Computed values

compound & case & method & remark & O 1s binding energy shift in the initial-state approximation, relative to the O mean in the pristine film [eV] & change in the atom's initial-state O 1s binding energy on introducing the defect [eV] \\
\hline
reduced-density amorphous InGaZnO$_4$ (ρ = 4.75 g cm⁻³) & O atom (bonded to 1 In and 2 Ga; 3.26 Å from the defect) at an O vacancy (charge +2; the missing O was bonded to 1 In, 1 Ga and 1 Zn; nearest metals Zn at 2.0 Å, In at 2.3 Å, Ga at 2.9 Å, Zn at 3.2 Å and Ga at 3.3 Å) & DFT (r2SCAN) & not checked against measurements; a learned potential made the glass; without the cell's charged background, about 0.2 eV higher per unit of positive charge; with the core hole its sign may differ & 0.42 & 0.21 \\